{"formula": "EuH2", "sg": "Pnma", "case": "(010) surface, 7.3 Å film", "xc": "PET-OMat-S (machine-learned potential)", "specific surface energy [J m⁻²]": 0.59}
{"formula": "tetragonal V6MnCo", "sg": "P4/mmm, no. 123", "case": "neutral H_i, 32-site supercell, all Δμ = 0 relative to the elemental phases", "xc": "DFT (PBEsol)", "formation energy E_f [eV]": 0.05}